Simulation summary

- gas-phase reaction HF + Si(CH3)(OSiH3)3 → CH4 + SiF(OSiH3)3, second reactant: a molecular model of a methyl; surface modeled: a low-k organosilicate: PW6B95-D3(BJ)//ωB97X-D3(BJ) (remark: not checked against measurements) Δ<sub>r</sub>H(298 K) -146.1 kJ/mol
- reaction Ta((CH3)3CNH)(NH2)* → Ta((CH3)3CN)(NH2)* + H* on N-terminated ε-TaN(10-11): optB88-vdW//rev-vdW-DF2 (remark: this method puts whole depositions too far uphill) energy change of the surface reaction, each species adsorbed on its own -1.14 eV
- reaction Ru(cod)(CO)3(g) + 8 O2(g) → Ru(s) + 8 CO2(g) + 3 CO(g) + 6 H2(g), cod: 1,5-cyclooctadiene: ωB97M(2) with measured sublimation enthalpies (remark: the same calculation in ωB97M-V missed its lab check) reaction enthalpy at 298 K -31.08 eV
- ScAl (Pm-3m): r²SCAN + defect scattering theory (remark: not checked against measurements) ρ<sub>0</sub> per at.% excess Al (dilute limit, Sc vacancies) 27.0 micro-ohm cm
- reaction [SnF<sub>2</sub>(OH)<sub>4</sub>]²⁻ + HF ⇌ [SnF<sub>3</sub>(OH)<sub>3</sub>]²⁻ + H<sub>2</sub>O in aqueous solution: PBE0-D3(BJ)/SMD//B3LYP-D4 with 12 explicit outer waters (remark: not checked against measurements, and ωB97M-V/SMD's mean absolute error on binding constants is 1.8 log units) log10(K<sub>eq</sub>) at T = 25 °C 5.3
- reaction SnOCl(g) + e⁻ → SnCl⁻(g) + O(g): B2GP-PLYP-D3(BJ)//ωB97X-D3(BJ) (remark: not checked against measurements) thermochemical onset at 0 K 1.99 eV
- gaseous P(iPr)Cl2: PBE0-D3(BJ) P-C internuclear separation (center-ligand) 1.849 Å, P-Cl internuclear separation (center-ligand) 2.064 Å, q<sub>IAO</sub> of the central P 0.65 e, QTAIM atomic charge q(P) at the central atom 1.52 e
- isolated Sn⁰–Tl⁰ atom pair, lowest-energy electronic solution found, head-on encounter, energy as E<sub>CM</sub>: scalar-relativistic MP2 (remark: not checked against measurements; lacks spin-orbit coupling, which matters here) classical turning point at 1 eV 2.145 Å, classical turning point at 3 eV 2.013 Å, classical turning point at 10 eV 1.797 Å, classical turning point at 30 eV 1.558 Å, classical turning point at 100 eV 1.284 Å